Computed values

Formula  Space group  Functional  Phonon resistivity ρph perpendicular to c at T = 300 K [μΩ cm]  Phonon resistivity ρph parallel to c at T = 300 K [μΩ cm]  e-ph coupling constant  Electron mean free path (EMFP) at 300 K [nm]
TiZr3Nb2N6  P-6m2  DFT (r2SCAN)  96.00  30.01  0.614  3.138